First-principles data

* orthorhombic YZrRe2Os2(010) slab (Cmc2_1, orthorhombic): DFT (r2SCAN) work function 3.41 eV
* monoclinic Zn2As2O7(100) slab (C2/c, monoclinic): DFT (r2SCAN) surface energy 0.55 J/m²
* trigonal Ni2Al3Si (P-3m1, trigonal): DFT (r2SCAN) volume 15.8 Å³ per atom
* tetragonal YBi2CuO4Br2(001) slab (I-4m2, tetragonal), sites: 1: RPA, on RPBE's structures adsorption energy of CO in the RPA -0.66 eV
* PdAl3 (Cmcm), (112) surface: DFT (PBEsol) work function 4.33 eV
* tetragonal CsTa18Nb4S4 (P4/mmm, tetragonal): DFT (r2SCAN) density 12.20 g/cm³, energy above competing phases 9 meV/atom, cohesive energy 7.11 eV/atom, states at Fermi level 0.82 per eV per atom
* AlZr3Ge2Te3 (Pmmn): r2SCAN+rVV10 magnetic moment 0.00 μB per atom
* hexagonal Ti6CoSi2 (P-62m, hexagonal), face: (0 0 1): r2SCAN+rVV10 share of the equilibrium shape on {0001} 5 %